DFT results

We ran r2SCAN meta-GGA on the (110) facet of chalcopyrite beryllium silicon nitride (BeSiN2-terminated, with BeSiN2 beneath, from the bulk band edges) and found that its IP is 7.13 eV.
When a beryllium vacancy defect (Vac_Be) in CdBeSe2 (Pna2_1, orthorhombic) (at the chemical potential limit most favorable to the defect) is calculated with r²SCAN with HSE06 band edges (remark: further charges may be stable), the formation energy E_f of the defect with charge 0 for a Fermi level at the top of the valence band is 1.79 eV, the formation energy E_f of the defect with charge -1 for a Fermi level at the top of the valence band is 2.46 eV and the formation energy E_f of the defect with charge -2 for a Fermi level at the top of the valence band is 3.70 eV.
When the (100) facet of Ca(NH3)2(BH4)2 (calcium borohydride diammoniate) (Pbcn, orthorhombic) (terminated by 2 H (out of 3 H), with H, HB (out of NH2B), NH (out of NH2B), H, H (out of 3 H) and Ca beneath, from the bulk band edges) is calculated with r²SCAN+rVV10, the IP is 7.27 eV.
When a random alloy of InN0.967P0.033 (P63mc) is calculated with r2SCAN meta-GGA, the mean nearest-neighbor In–N bond distance is 2.17 Å and the mean nearest-neighbor In–P bond distance is 2.45 Å.
When the oxygen self-interstitial (O_i) in SrTiO3 (STO) (R-3c, rhombohedral) is calculated with HSE06 hybrid DFT (remark: further charges may be stable; By its imaginary polar vibration the perfect crystal would distort at 0 K, and these numbers are for the undistorted form), the transition level (0/-2) above Ev is 2.26 eV and the transition level (0/-2) below Ec is 1.14 eV.
We ran r²SCAN+U on the (100) facet of SmTiO3 (Pnma, orthorhombic) (terminated by 2 O, with Sm beneath, from the bulk band edges) (remark: 4f levels left out) and found that its conduction band minimum below the vacuum level is 2.35 eV.
We ran HSE06 hybrid DFT on the complex formed by the copper interstitial and carbon replacing oxygen (Cu_i–C_O) in corundum (aluminum oxide) (remark: a level of C_O–Cu_i may be missing) and found that its pair binding energy for Fermi energy at mid-gap (energy released on pairing) is 1.92 eV and its pair binding energy for neutral defects (energy released on pairing) is 5.88 eV.
We ran r²SCAN+rVV10 on the (001) surface of PSe (P21/c) (ending in P over Se, from the bulk band edges) and found that its conduction band minimum below the vacuum level is 3.50 eV.